Compound  Symmetry  Functional  Electron Fermi-surface complexity factor calculated with the HSE06 hybrid functional  Effective mass m* of electrons along the axis of smallest mass from the HSE06 hybrid functional [m_0]  Largest principal electron effective mass (HSE06) [m_0]  Minimum vertical separation between the two lowest conduction bands near the CBM (HSE06) [eV]  Assured HSE06 conduction-band complexity factor  Assured HSE06 electron DOS effective mass [m_0]
AlYN2  Pna2_1, no. 33  HSE06  1.8  0.57  1.19  0.54  1.8  1.27